formula & system & functional & remark & result \\
\hline
3-atom Sb cluster on the bare RuAl(110) surface & lowest-energy isomer identified, without surface reaction & PBEsol & the same calculation in r2SCAN+rVV10 missed its lab check & −E$_{form}$ per atom of the adsorbed cluster, relative to isolated adatoms (positive = stable) 0.02 eV; dissociation energy for loss of one atom as an isolated adatom -0.04 eV; average binding energy per atom of the supported cluster, free-atom reference (positive = bound) 4.62 eV \\
Nb ad-cluster of 2 atoms on Cu(100) & lowest-energy isomer identified, without surface reaction & r²SCAN+rVV10 & this method missed its lab check & −E$_{form}$ per atom of the adsorbed cluster, relative to isolated adatoms (positive = stable) 1.14 eV; dissociation energy for loss of one atom as an isolated adatom 2.29 eV; formation energy per atom relative to the bulk metal 1.89 eV; average binding energy per atom of the supported cluster, free-atom reference (positive = bound) 4.87 eV \\
4-atom Sb cluster on the bare TiC(100) surface & lowest-energy isomer identified, without surface reaction & PBEsol & the same calculation in r2SCAN+rVV10 missed its lab check & −E$_{form}$ per atom of the adsorbed cluster, relative to isolated adatoms (positive = stable) 0.57 eV; dissociation energy for loss of one atom as an isolated adatom 0.77 eV; average binding energy per atom of the supported cluster, free-atom reference (positive = bound) 3.60 eV; E_2 + E_2 − E$_N$ (adsorbed clusters, N the total number of atoms) 0.22 eV \\
a 3-atom Ti cluster on Si(100)-(2×1), with one H on each dimer atom & lowest form found, including any reaction with the surface & r²SCAN+rVV10 & this method missed its lab check; an atom lies within the surface; it reacts with the surface, and a lower structure may well be missing & −E$_{form}$ per atom of the adsorbed cluster, relative to isolated adatoms (positive = stable) 0.99 eV \\
6-atom cobalt nucleus on the clean distorted cubic TaN(100) surface & lowest-energy isomer identified, without surface reaction & r²SCAN+rVV10 & this method missed its lab check; the intact adatom is only metastable; the slab's magnetism may be an artefact; a soft, vacancy-free slab, unlike the real crystal & −E$_{form}$ per atom of the adsorbed cluster, relative to isolated adatoms (positive = stable) 0.85 eV; dissociation energy for loss of one atom as an isolated adatom 1.09 eV \\
Ti_4 cluster on β-Si$_3$N$_4$(10$\bar{1}$0) with 4.5 NH$_2$ and 4.5 NH groups per nm² & lowest-energy isomer identified, without surface reaction & HSE06+D3(BJ)//r²SCAN+rVV10 & the same calculation in r2SCAN+rVV10 missed its lab check; may include a change of the surface itself; rests on an intact structure that is metastable against reacting with the surface & −E$_{form}$ per atom of the adsorbed cluster, relative to isolated adatoms (positive = stable) 1.10 eV \\
adsorbed ruthenium cluster of 3 atoms on clean monoclinic WO$_3$(001) & lowest-energy isomer identified, without surface reaction & rev-vdW-DF2 & the same calculation in r2SCAN+rVV10 missed its lab check & −E$_{form}$ per atom of the adsorbed cluster, relative to isolated adatoms (positive = stable) 0.75 eV; formation energy per atom relative to the bulk metal 2.81 eV; average binding energy per atom of the supported cluster, free-atom reference (positive = bound) 4.35 eV \\
6-atom Al cluster on the bare, p(2×2)-reconstructed Ge(100) surface with buckled dimers & lowest-energy isomer identified, without surface reaction & PBEsol & the same calculation in r2SCAN+rVV10 missed its lab check; may include a change of the surface itself; the intact adatom is only metastable; a larger cell may hold a lower, longer shape; the flat form isn't level & −E$_{form}$ per atom of the adsorbed cluster, relative to isolated adatoms (positive = stable) 0.46 eV \\
Pd ad-cluster of 4 atoms on Al(111) & lowest-energy isomer identified, without surface reaction & r²SCAN+rVV10 & this method missed its lab check; a larger cell may hold a lower, longer shape; rests on an intact structure that is metastable against reacting with the surface & −E$_{form}$ per atom of the adsorbed cluster, relative to isolated adatoms (positive = stable) 0.19 eV; dissociation energy for loss of one atom as an isolated adatom 0.29 eV; average binding energy per atom of the supported cluster, free-atom reference (positive = bound) 4.78 eV; E_2 + E_2 − E$_N$ (adsorbed clusters, N the total number of atoms) 0.41 eV \\
cobalt cluster (n = 6) on a bare alpha-phase MoO$_3$(010) substrate & lowest-energy isomer identified, without surface reaction & PBEsol & the same calculation in r2SCAN+rVV10 missed its lab check; an atom lies within the surface; may include a change of the surface itself; includes the cost of raising sunken adatoms to the surface & −E$_{form}$ per atom of the adsorbed cluster, relative to isolated adatoms (positive = stable) -0.58 eV; dissociation energy for loss of one atom as an isolated adatom -1.26 eV \\
Re ad-cluster of 3 atoms on Ag(111) & lowest-energy isomer identified, without surface reaction & r²SCAN+rVV10 & this method missed its lab check & −E$_{form}$ per atom of the adsorbed cluster, relative to isolated adatoms (positive = stable) 2.08 eV; dissociation energy for loss of one atom as an isolated adatom 3.57 eV; formation energy per atom relative to the bulk metal 3.66 eV; average binding energy per atom of the supported cluster, free-atom reference (positive = bound) 4.30 eV \\
Nb_2 cluster on the bare TiN(111) surface with Ti as the outermost layer & lowest-energy isomer identified, without surface reaction & RPBE & the same calculation in r2SCAN+rVV10 missed its lab check; the program warned about an electronic state; the slab's magnetism may be an artefact & −E$_{form}$ per atom of the adsorbed cluster, relative to isolated adatoms (positive = stable) 0.57 eV; dissociation energy for loss of one atom as an isolated adatom 1.14 eV; formation energy per atom relative to the bulk metal 0.80 eV; average binding energy per atom of the supported cluster, free-atom reference (positive = bound) 5.58 eV \\
W_2/h-La$_2$O$_3$(0001) (bare) & lowest-energy isomer identified, without surface reaction & rev-vdW-DF2 & the same calculation in r2SCAN+rVV10 missed its lab check & −E$_{form}$ per atom of the adsorbed cluster, relative to isolated adatoms (positive = stable) 1.55 eV; dissociation energy for loss of one atom as an isolated adatom 3.10 eV; formation energy per atom relative to the bulk metal 4.30 eV; average binding energy per atom of the supported cluster, free-atom reference (positive = bound) 4.43 eV \\
a 4-atom Re cluster on bare monoclinic HfO2(-111) & lowest form found, unreacted with the surface & PBEsol & the same calculation in r2SCAN+rVV10 missed its lab check; rests on an intact structure that is metastable against reacting with the surface & −E$_{form}$ per atom of the adsorbed cluster, relative to isolated adatoms (positive = stable) 2.84 eV; dissociation energy for loss of one atom as an isolated adatom 4.16 eV; formation energy per atom relative to the bulk metal 3.23 eV; average binding energy per atom of the supported cluster, free-atom reference (positive = bound) 5.56 eV; E_2 + E_2 − E$_N$ (adsorbed clusters, N the total number of atoms) 4.99 eV \\
a 5-atom Fe cluster on bare RuO2(110) & lowest form found, unreacted with the surface & r²SCAN+rVV10 & this method missed its lab check; rests on an intact structure that is metastable against reacting with the surface; the slab's magnetism may be an artefact & −E$_{form}$ per atom of the adsorbed cluster, relative to isolated adatoms (positive = stable) 0.26 eV; dissociation energy for loss of one atom as an isolated adatom 0.48 eV; formation energy per atom relative to the bulk metal 0.47 eV; average binding energy per atom of the supported cluster, free-atom reference (positive = bound) 4.42 eV; E_3 + E_2 − E$_N$ (adsorbed clusters, N the total number of atoms) 0.65 eV \\
a 3-atom Fe cluster on Ru(0001), with a full layer of H in fcc hollows & lowest form found, including any reaction with the surface & RPBE & the same calculation in r2SCAN+rVV10 missed its lab check; it reacts with the surface, and a lower structure may well be missing & −E$_{form}$ per atom of the adsorbed cluster, relative to isolated adatoms (positive = stable) 0.84 eV; formation energy per atom relative to the bulk metal 0.78 eV; average binding energy per atom of the supported cluster, free-atom reference (positive = bound) 3.49 eV \\